Calculated properties

Calculations on Nb2Ti (space group P21/m) with r2SCAN+rVV10 yield a volumetric mass density of 7.37 g cm⁻³, an energy relative to competing phases of 13 meV/atom, a crystal binding energy relative to isolated atoms of 6.14 eV/atom and a total DOS at the Fermi energy of 1.29 per eV per atom. With r2SCAN meta-GGA, we obtain for AlOF (space group Pmn21) a volumetric mass density of 3.67 g cm⁻³, an energy relative to competing phases of 90 meV/atom and a crystal binding energy relative to isolated atoms of 5.91 eV/atom. With HSE06 hybrid DFT, we obtain for CaPrMgFeO6 (space group P21) (remark: 4f levels left out) a calculated band gap of 2.52 eV. Calculations on a SnInSiAs(01-18) slab (space group R3m) with r2SCAN+rVV10 yield a surface formation energy of 0.90 J m-2. With HSE06 hybrid DFT, we obtain for Sn3As4 (space group P-43m) a V/N of 28.0 Å³ per atom. With r2SCAN, from the Fermi surface, we obtain for Sc3Y (space group Cmcm) an average plasma frequency of 1.40 eV. With an independent-particle absorption spectrum (r2SCAN, shifted to G0W0's gap), we obtain for Mo6ZrS8 (space group P1) (gap: G0W0, wavelength: 589, thickness: 100) a calculated energy of the absorption threshold above the fundamental gap of 0.16 eV, a n(589 nm) of 4.25 and an optical anisotropy Δn (589 nm) of 0.639. With AMSET without the carriers' screening of phonons (r2SCAN's bands fitted to HSE06's, with spin-orbit coupling), we obtain for ZnCd2MgSb4 (space group P21) (temperature: 600, bands: hse06, carriers: electrons, doping: 19) a thermoelectric power from AMSET for 10¹⁹ electrons/cm³ at 600 K of -353 uV/K, a maximum n-type power factor at 600 K (AMSET) of 59.3 μW/(cm K²), a peak n-type thermoelectric power factor S²σ at 600 K along the most favorable axis, from AMSET of 70.5 μW/(cm K²), an AMSET n-type PF_best/PF_worst at 600 K and the optimal doping for the best axis of 1.6 and a ZT at optimal n-type doping (T = 600 K, assumed κL) of 1.70. Calculations on InGe2O6 (space group P-31m) with r2SCAN+rVV10 yield a V/N of 10.6 Å³ per atom. Calculations on Co2ZnO4 (space group P2/m) with r2SCAN meta-GGA yield an a-axis lattice thermal conductivity at room temperature (r2SCAN, phonon BTE) of 12.44 W/(m·K), a b-axis lattice thermal conductivity at room temperature from the Boltzmann transport equation with r2SCAN of 17.05 W/(m·K), a lattice thermal conductivity along [001] at room temperature obtained by solving the BTE with r2SCAN force constants of 5.53 W/(m·K), a thermal-conductivity-weighted median phonon mean free path at room temperature from r2SCAN BTE calculations of 8.4 nm, a lattice contribution to the thermal conductivity at room temperature (directional average, single isotope per element, r2SCAN + BTE) of 11.37 W/(m·K) and a τ_4ph⁻¹/τ_tot⁻¹ for heat-carrying modes (r2SCAN-BTE, T = 300 K) of 16.1 %. Calculations on a V3ON(01-12) slab (space group R-3) with r2SCAN meta-GGA yield a surface formation energy of 2.01 J m-2. Calculations on Y2GaAl5 (space group P4/mmm) with DFT (PBEsol) yield a net magnetization of 0.00 μB/atom. Calculations on Ir2Os2LaSrSi4 (space group P-4m2) with r2SCAN meta-GGA yield a net magnetization of 0.00 μB/atom. With DFT (PBEsol), we obtain for Hf2TaN2 (space group R3m) a net magnetization of 0.00 μB/atom. Calculations on WRh2 (space group P21/m) with r2SCAN meta-GGA yield a volumetric mass density of 15.15 g cm⁻³, an energy relative to competing phases of 37 meV/atom, a crystal binding energy relative to isolated atoms of 6.51 eV/atom and a total DOS at the Fermi energy of 0.63 per eV per atom. Calculations on ZrHfCaN3 (space group P3m1) (wavelength: 555, thickness: 200) with DFT (PBEsol) yield a CIE a* of 10, a CIELAB b* of 8, a CIELAB chroma C*ab of 13, a total solar absorptance of a smooth, flat surface of 54 %, a visible light transmittance of a film 200 nm thick of 2 % and a photon-energy span of the hyperbolic band of 0.43 eV. With Boltzmann equation in r2SCAN+U, we obtain for CuGdO2 (space group R-3m) (temperature: 300, grain: 50) (remark: without scattering by spins) a directionally averaged κL at room temperature (BTE, r2SCAN+U) of 19.17 W/(m·K), a r2SCAN+U BTE phonon thermal conductivity κph in the direction of poorest heat conduction at room temperature of 18.67 W/(m·K), a ratio of maximum to minimum directional lattice thermal conductivity at room temperature from the Boltzmann transport equation with r2SCAN+U of 1.08 and an average κ_lat (r2SCAN+U, 300 K, grain size 50 nm) of 6.3 W/(m·K). Calculations on Mg3AsP (space group P3m1) (temperature: 900, bands: hse06, carriers: electrons, doping: 19) with AMSET without the carriers' screening of phonons (r2SCAN's bands fitted to HSE06's, with spin-orbit coupling) yield an AMSET electron drift mobility at T = 900 K of 22 cm² V⁻¹ s⁻¹, an electron mobility μe at 900 K along the second-highest-mobility axis (AMSET) of 21 cm² V⁻¹ s⁻¹, a relative contribution of polar optical phonons to electron scattering in the pure crystal at 900 K of 93 %, an electron POP scattering rate at 900 K (undoped crystal) of 222.7 per ps, a μe (n = 10¹⁹ cm⁻³, 900 K, AMSET) of 21 cm² V⁻¹ s⁻¹ and an electrical conductivity at an electron concentration of 10¹⁹ cm⁻³ and 900 K (AMSET) of 34 S/cm. Calculations on Th3P4-type Th3Sb4 (temperature: 300) with r2SCAN meta-GGA yield a lattice thermal conductivity along [001] at room temperature obtained by solving the BTE with r2SCAN force constants of 2.81 W/(m·K). In the lab, it shows a thermal conductivity of 7.48 W/(m K). Calculations on AlBO3 (space group P-62c) with r2SCAN meta-GGA yield a static εr of 7.3. With r2SCAN meta-GGA, we obtain for Re2Al3Si (space group P4mm) a net magnetization of 0.11 μB/atom. With HSE06 hybrid DFT, we obtain for MgZnTe2 (space group P3m1) a calculated direct band gap of 2.01 eV and a calculated Eg^SOC of 1.39 eV. Calculations on Mn2MgLiGeAs (space group P4/nmm) with r2SCAN meta-GGA yield a V/N of 17.8 Å³ per atom. Calculations on Ga3Co3O8 (space group R-3m) with r2SCAN meta-GGA yield a bulk modulus K of 202 GPa.